Computed values

At the HSE06@PBE level, a freestanding sheet of 2H-tin disulfide (1L) shows a calculated direct gap Eg,dir of 2.661 eV. As measured, bulk SnS2 (CdI2 type, P-3m1) has a smallest direct gap of 2.88 eV (single crystal, forbidden direct transitions, optical absorption).
At the revPBE+D3 level, Ge substituting for P in CsH2PO4 (space group P21/m) (1 in 4) shows a net magnetic moment of the simulation cell (spin only) of 1 μB and a largest on-site spin moment of 0.199 μB.
At the PBEsol level, the (110) surface of ZnSnSb2 (space group I-42d) (8.9 Å film) shows an E_surf of 0.5 J/m^2.
At the PBEsol level, V(Al)[0] (next to 9 Al and 3 Cu) in Al10CuTa (space group P-1, triclinic) (supercell of 36 atoms) shows a density of states within about 0.4 eV of the Fermi energy of 0.396 states/eV per atom.
At the revTPSS level, Ag5CuSn2 (space group Pm) shows a density of states within about 0.4 eV of the Fermi energy of 0.266 states/eV per atom.
At the optB88-vdW level, a neutral Sn vacancy in SnSi3Ge4 (space group Amm2) (32-atom cell, from the pure elements) (remark: doubtful: it includes the strain energy of another functional's geometry) shows a ΔEf of 1.0 eV.
According to PBEsol, CuAu4 (space group C2/m, monoclinic) has a calculated Eg of 0.0 eV.
According to PBE, a neutral N vacancy (site 5 of 8) in Si3Ge3N8 (space group Pm) (28-atom cell, from the pure elements) (remark: doubtful: it includes the strain energy of another functional's geometry) has a ΔEf of 2.2 eV.
According to LDA, Ag(i)[0] in AgMo2KC2 (space group P-6m2, hexagonal) (relative to the pure elements, supercell of 24 atoms) (remark: doubtful: it includes the strain energy of another functional's geometry) has a ΔEf of 0.9 eV.
According to r²SCAN, V(O)[0] (site 4 of 4) in a sheet of W4S3O5 (supercell of 36 atoms) (remark: doubtful) has a CBM depth below vacuum of 4.3 eV.
According to PBE, wurtzite aluminum phosphide has a cell parameter a of 3.889 Å and a lattice parameter c of 6.376 Å.
At the SevenNet-l3i5 (machine-learned potential) level, a Ti2NO(11-20) slab (space group R-3m, rhombohedral) (film thickness 4.5 Å) shows an E_surf of 1.9 J/m^2.
At the r²SCAN level, Ga2InPAs2 (space group P3m1, trigonal) shows a V/N of 24 A^3/atom.
According to PBE+D3(BJ), Cl substituting for S (site 3 of 3) in W2S3Se (space group P-6m2) (1 in 18) has a cell parameter a of 3.183 Å, a lattice parameter c of 24.58 Å, an average distance from the impurity site to the 3 nearest atoms of 2.510 Å and a per-atom volume change ΔV/V0 of -0.115 %.
At the PBEsol level, SnGe4SeTe4 (space group R3m) shows a cell parameter a of 4.170 Å, a lattice parameter c of 52.37 Å, a volumetric mass density of 6.308 g/cm3, a mean nearest-neighbour distance of 2.837 Å and a minimum interatomic distance of 2.833 Å.
At the PBEsol level, V(O)[0] (site 2 of 3) in Zn2Cd3O5 (space group R-3m, rhombohedral) (supercell of 30 atoms) shows an average nearest-neighbor outward relaxation at the defect site of -0.006 Å and a maximum host-atom displacement Δr_max of 0.122 Å.
According to PET-OMat-S (machine-learned potential), NiIrCoRuSi8 (space group Pmm2, orthorhombic) has a V/N of 14 A^3/atom.
According to rev-vdW-DF2, Fe2AsI (space group P4mm, tetragonal) has a V/N of 20 A^3/atom.
According to r²SCAN, a NiPd2RuGe2(001) slab (space group P-4m2, tetragonal) (film thickness 13.0 Å) (remark: doubtful: it includes the strain energy of another functional's geometry) has an E_surf of 1.3 J/m^2.
According to PET-OMat-S (machine-learned potential), HgGa7As8 (space group P-4m2, tetragonal) (far configuration) has a pair binding energy (negative = bound) of 0.188 eV.
At the PBEsol level, Ga(Sn) (next to 1 Ge and 3 Si) in Sn2GeSi (space group R3m, rhombohedral) (substitution level 1/14) shows a calculated HOMO-LUMO energy gap ΔEHL of 0.000 eV.
According to PBE, V(Al)[0] (next to 10 Al and 2 Zn) in Al5Zn2 (space group C2/m, monoclinic) (supercell of 35 atoms) has a density of states within about 0.4 eV of the Fermi energy of 0.385 states/eV per atom.
According to PBE, V(Si)[0] (site 1 of 3) in Ti3ZrSi8 (space group C222, orthorhombic) (supercell of 24 atoms) has an average nearest-neighbor outward relaxation at the defect site of -0.017 Å and a maximum host-atom displacement Δr_max of 0.117 Å.
At the PET-MAD-S 1.6 (machine-learned potential) level, B substituting for Ge (site 2 of 3) in Ge3Bi2Te6 (space group Cm) (1 in 9) (remark: doubtful: it includes the strain energy of another functional's geometry) shows a ΔE_sub of 1.7 eV.